We ran r²SCAN+rVV10 on the Li-Cd-In-Bi compound Li5Cd2In2Bi5 [C2/m] and found that its net magnetic moment is 0.0 μB/atom. We ran DFT-r2SCAN on the V-In-Sn compound V3In2Sn5 [Pmc2_1] (nonmagnetic calculation) and found that its density is 7.63 g/cm³, its cohesive energy is 3.49 eV/atom and its states at Fermi level is 0.599 per eV per atom. We ran DFT-r2SCAN on Mn2Co5Sb [Amm2] and found that its largest atomic moment is 3.56 μB, its magnetisation is 1.79 T, its size of the spin polarisation at Fermi level is 12 % and its lead of parallel spins over the best other order is 126 meV per magnetic atom. When gadolinium indium oxide (GdInO2) [R-3m] is calculated with DFT-r2SCAN, the formation energy is -2.4 eV/atom. When zinc scandium sulfide (Zn2Sc2S5) [C2/c] is calculated with r²SCAN+rVV10, the volume is 20 Å³/atom. When niobium molybdenum nitride (NbMo2N3) [Pmn2_1] is calculated with DFT-r2SCAN, the net magnetic moment is 0.0 μB/atom. We ran DFT-HSE06 on BaCuO2 [Pnma] and found that its computed least direct gap is 3.20 eV, its density is 5.96 g/cm³ and its energy above competing phases is 47 meV/atom. We ran DFT-r2SCAN on niobium manganese aluminum silicide (NbMn6Al6Si8) [I4/mmm] and found that its net magnetic moment is 0.0 μB/atom.